First-principles data

Formula & Case & Method & Remark & Mean d_O-Al to the surface prior to the kick [angstrom] & q_Bader of the kicked O (before the kick) [e] & Average Bader charge on the bonded Al neighbours prior to recoil [e] \\
\hline
rearranged form of amorphous Al2O3 with F & recoil ejection of O from the surface, kick along the outward normal to the O atom, which has 3 O-Al bonds to the surface and lies 1.41 Å below the highest atom, 1.11 nm² cell at 0 K & r2SCAN meta-GGA & a learned potential made the glass & 1.80 & -1.65 & 2.49 \\